| formula | space group | method | result |
|---|---|---|---|
| triclinic C10H8O2 | #2 | r2SCAN+rVV10 shifted to the HSE06 gap | refractive index at 589 nm (at 45° from b) 1.73; refractive index at 589 nm (at 43° from a) 1.75; refractive index at 589 nm (at 46° from c) 1.82 |
| tetragonal strontium selenate (SrSeO4) | #141 | r2SCAN shifted to the HSE06 gap | refractive index at 589 nm (across c) 1.67; refractive index at 589 nm (along c) 1.73 |